HISS gives Re_{Al} in sapphire (aluminum(III) oxide) (μ_tot(q = -1) = 1 μB, μ_tot(q = -2) = 0 μB) a mass-weighted structural difference ΔQ = (Σ m_i ΔR_i²)^½ between charge states -1 and -2 of 1.63 amu^½ Å and a maximum atomic displacement between charge states -1 and -2 of 0.12 Å.
HSE06 hybrid DFT gives Ba on Hf's site next to F on O's site in monoclinic HfO2 [P21/c] (on the O site with 3 Hf neighbours at a mean 2.08 Å, net spin 1 μB at charge +2 and 0 μB at charge +1) a mass-weighted structural difference ΔQ = (Σ m_i ΔR_i²)^½ between charge states +2 and +1 of 3.62 amu^½ Å and a maximum atomic displacement between charge states +2 and +1 of 0.21 Å.
HSE06 hybrid DFT predicts that Au_{Si} in zincblende carborundum (μ_tot(q = -1) = 2 μB, μ_tot(q = -2) = 1 μB) (remark: the spin is unsure) has a mass-weighted structural difference ΔQ = (Σ m_i ΔR_i²)^½ between charge states -1 and -2 of 0.92 amu^½ Å and a maximum atomic displacement between charge states -1 and -2 of 0.05 Å.